Simulation summary

[r2SCAN] Sr₆Mg₇H₂₆ [No. 12], (51-2)-oriented surface, terminated by half a plane of H, with H, H, half a plane of H and 2 H beneath: mean in-plane tensile surface stress = 0.6 N/m